| compound | case | theory | remark | result |
|---|---|---|---|---|
| the aqueous equilibrium [TaO(OH)3(H2O)2] + H2PO2⁻ + H⁺ ⇌ [Ta(H2PO2)(OH)4(H2O)] + H2O | ligand, in any protonation state: hypophosphite | DLPNO-CCSD(T)/CBS//B3LYP-D4 plus ωB97M-V/SMD solvation with no outer waters and a literature proton hydration energy | not checked against measurements, and ωB97M-V/SMD's mean absolute error on binding constants is 8.1 log units | log10 of the equilibrium constant at 25 °C 7.6 |
| amorphous SiO2 with 4.1 OH per nm² | reaction [C2H3O2]* + MoOCl4 → Cl* + [C2H3O2]MoOCl3 at a full inhibitor layer of acetic acid (bound by AcOH + OH* → C2H3O2* + H2O; 3.4 per nm²), 1.45 nm² cell, gas at 10 Pa | transition-state theory on optB88-vdW//r2SCAN+rVV10 | not checked against measurements; an unconfirmed saddle; one patch of a glass that a learned potential made; the slab has a lower form; with estimated vibrations | Arrhenius activation energy of the reaction from the adsorbed state (400 °C) 1.74 eV; log10 of the rate constant of the reaction from the adsorbed state in s⁻¹ (400 °C) 0.2; log10 of the reverse rate constant in s⁻¹ (400 °C) 4.5; log10 of the reaction probability per collision (400 °C) -9.3 |
| adsorbed Ir monomer on Ru(0001) stretched biaxially by 1.5% | - | r2SCAN+rVV10 | not checked against measurements | hopping diffusion barrier in the easiest direction 0.609 eV |
| amorphous In-Ga mixed oxide with a molar In-to-Ga ratio of 1:1 | O atom (neighbours Ga at 1.79 Å (which has 4 O), Ga at 1.89 Å (3 O), Ga at 2.00 Å (5 O); 2.77 Å from the defect) at an O vacancy holding one H (charge +1; as H on metal; the missing O was bonded to 2 In and 2 Ga; nearest metals In at 2.2 Å, Ga at 2.4 Å, Ga at 2.4 Å, In at 2.8 Å and Ga at 3.4 Å) | LAK on r2SCAN geometries | such values missed their lab check; a learned potential made the glass | quadrupole coupling C_Q of ¹⁷O 5.70 MHz; field-gradient asymmetry η 0.63 |